Simulation summary

r2SCAN+rVV10 gives SnEu2S4 in No. 55 a nearest neighbours (Sn–S) of 2.54 Å and a nearest neighbours (Eu–S) of 2.87 Å.